formula, symmetry, system, functional, result
C54 TiSi2, Fddd, +1.5% uniaxial strain along [010], GGA-PBEsol, maximum distance from Si to its first-shell neighbors 2.793 Å; mean strain normal to the load axis -0.091 %
Ge₃Si₃N₈, C2, -1% biaxial strain parallel to (100), GGA-PBEsol, maximum distance from Si to its first-shell neighbors 1.758 Å; εzz (z normal to the (100) plane) 1.161 %